DFT results

When a (001)-oriented surface of CuNi(CN)4 (copper tetracyanonickelate) in #63 is calculated with RPBE, the Ead of H using RPBE is -0.25 eV.
We ran DFT-r2SCAN on CoMn5N2 (010) in #65 and found that its electron work function is 3.7 eV.
We ran DFT-r2SCAN on the (01-15) surface of Hf4ReMnIr2 in R-3m (no spin) and found that its electron work function is 4.0 eV.
When AlLuSeS2 in #160 is calculated with DFT-r2SCAN, the net spin moment is 0.0 μ_B/atom.
We ran r²SCAN+rVV10 on GaPtLa in #62 and found that its B0 is 105 GPa.
We ran DFT-r2SCAN on BaPtO3 (barium platinate) in #61 and found that its E_form is -1.7 eV per atom.
When CsAs2S3 in #59 is calculated with DFT-r2SCAN, the density is 3.18 g/cm3, the E_compound − E_competing phases is -2 meV per atom and the cohesive energy is 3.14 eV per atom.
We ran DFT-r2SCAN on Zr21Y6C26 in #225 and found that its net spin moment is 0.0 μ_B/atom.
When CrNb14B30 (10-13) in #191 is calculated with DFT-r2SCAN, the surface formation energy is 2.2 J m-2.
We ran r²SCAN+rVV10 on Na5InC12(BH4)2 in #11 and found that its average volume per atom is 12 Å3/atom.
We ran r²SCAN+rVV10 on In4GeTe3S in #205 and found that its E_form is -0.4 eV per atom.
When Fe7Ni8Ge8 in F-43m is calculated with DFT-r2SCAN, the modulus of rigidity (G) is 50 GPa and the Young's modulus E is 133 GPa.